Bi2SnSe4 (R-3m) | r2SCAN+rVV10 | net magnetic moment 0.00 μB per atom
Ga2Ba2KF11 (I4/mmm, tetragonal) | G0W0@HSE06 | least direct gap by G0W0 from HSE06 11.59 eV | excess of the least direct gap over the band gap by G0W0 from HSE06 0.05 eV
SrCl2F8 (I422, tetragonal) | r2SCAN+rVV10 | net magnetic moment 0.00 μB per atom
chalcopyrite BeSiAs2 (I-42d) | AFQMC on cohesion (with the RPA's size correction) | cohesive energy by AFQMC 3.85 eV per atom | share of the cohesive energy that comes from correlation 42.8 %
Sm3Co2Ge4 (C2/m), (20-1) surface | r²SCAN | work function 3.01 eV
ordered AgI1.5Br0.5 (P2_1/m, monoclinic) | a photovoltaic cell's simulation (drift-diffusion, with HSE06's gap and AMSET on r2SCAN's bands) | cell efficiency under the laser at 638 nm 25.8 % | fill factor under the laser at 638 nm 71 % | short-circuit current per watt under the laser at 638 nm 485 mA/W | open-circuit voltage under the laser at 638 nm 0.75 V
AlZnGdGe2 (P3m1, trigonal), (0001) facet | GGA-PBEsol | surface energy 0.93 J/m²
PdZnTeO6 (P4_2nm, tetragonal) | r2SCAN+rVV10 | density 6.75 g/cm³ | cohesive energy 3.92 eV/atom
FeK3As2O6 (P-3m1, trigonal) | HSE | formation energy -1.58 eV per atom
HfTe (P4/nmm) | HSE | computed band gap 0.00 eV
SrPd2Sb2 (P4/nmm), (100) surface | r²SCAN | surface energy 0.69 J/m²
GeSeS (P2_1/c, monoclinic) | r²SCAN | formation energy -0.35 eV per atom
PN5S3F2 (R3m, rhombohedral) | r2SCAN+rVV10 | computed band gap 2.67 eV
Th3P4-type La3Te4 | the RPA on formation and cohesion (on r2SCAN's orbitals) | formation energy by the RPA -1.71 eV per atom
GaSI (Pnnm) | optB86b-vdW | density 4.08 g/cm³ | energy above competing phases 37 meV/atom [expt.: GaSI (phase not stated): density = 3.74 g/cm³]
InBiO3 (Pna2_1, orthorhombic) | r²SCAN | density 8.73 g/cm³ | energy above competing phases 29 meV/atom | cohesive energy 4.18 eV/atom
Cu6I5Br (Cm, monoclinic) | r2SCAN+rVV10 | net magnetic moment 0.00 μB per atom
Pb7SiTe8 (Fm-3m) | r2SCAN+rVV10 | shear modulus 29 GPa | Young's modulus 73 GPa
Ti5B6 (Cmmm) | r²SCAN | formation energy -0.96 eV per atom
NaSi2N3 (Cmc2_1, orthorhombic) | AFQMC on cohesion (with the RPA's size correction) | cohesive energy by AFQMC 5.41 eV per atom | share of the cohesive energy that comes from correlation 38 %
Mn2TiB4 (Immm, orthorhombic) | r²SCAN | bulk modulus 240 GPa
alpha′-CoFe | GGA-PBEsol | formation energy -0.01 eV per atom
MgAg2SiTe4 (I-4, tetragonal) | r2SCAN+rVV10 | shear modulus 14 GPa | Young's modulus 37 GPa
Ni2Mg3La4 (P2/m, monoclinic) | r²SCAN | net magnetic moment 0.00 μB per atom